Within transition-state theory on r2SCAN+rVV10 with PBEsol's prefactor, a single Mg adatom at an A step (with a square microfacet) of Ti(0001) (remark: this method missed its lab check on barriers; the prefactor is assumed, and may be tenfold off) is found to have an exchange rate per path for step descent at 25 °C of 0.00036 s⁻¹, an exchange rate per path for step descent at 100 °C of 0.58 s⁻¹, an exchange rate per path for step descent at 250 °C of 2600 s⁻¹ and an exchange rate per path for step descent at 400 °C of 280000 s⁻¹.
Within transition-state theory on RPBE with r2SCAN+rVV10's prefactor, a single Cu adatom at an A step (with a square microfacet) of Au(111) (remark: the same calculation in r2SCAN+rVV10 missed its lab check on barriers; the prefactor is assumed, and may be tenfold off; only a scale, as the barrier is under 3 kT) is found to have an exchange rate per path for step descent at 250 °C of 1.3e+11 s⁻¹ and an exchange rate per path for step descent at 400 °C of 2.5e+11 s⁻¹.
Within transition-state theory on PBEsol, a single Ta adatom at a B step (with a triangular microfacet) of Pt(111) (remark: the same calculation in r2SCAN+rVV10 missed its lab check on barriers; the adatom is metastable, as it's lower once it enters or rearranges the surface; the prefactor is assumed, and may be tenfold off; only a scale, as the barrier is under 3 kT) is found to have an exchange rate per path for step descent at 100 °C of 2.3e+11 s⁻¹, an exchange rate per path for step descent at 250 °C of 4.9e+11 s⁻¹ and an exchange rate per path for step descent at 400 °C of 7.5e+11 s⁻¹.
Within transition-state theory on RPBE with r2SCAN+rVV10's prefactor, a single Zr adatom at a close-packed step of Ir(100) (remark: the same calculation in r2SCAN+rVV10 missed its lab check on barriers; the prefactor is assumed, and may be tenfold off) is found to have an exchange rate per path for step descent at 25 °C of 1.2e-11 s⁻¹, an exchange rate per path for step descent at 100 °C of 5.9e-07 s⁻¹, an exchange rate per path for step descent at 250 °C of 0.13 s⁻¹ and an exchange rate per path for step descent at 400 °C of 120 s⁻¹.
a single In adatom at an A step (with a square microfacet) of Co(0001) was studied in transition-state theory on r2SCAN+rVV10 with RPBE's prefactor (remark: this method missed its lab check on barriers; the prefactor is assumed, and may be tenfold off), where its exchange rate per path for step descent at 25 °C equals 1700 s⁻¹, its exchange rate per path for step descent at 100 °C equals 86000 s⁻¹, its exchange rate per path for step descent at 250 °C equals 7.5e+06 s⁻¹ and its exchange rate per path for step descent at 400 °C equals 9e+07 s⁻¹.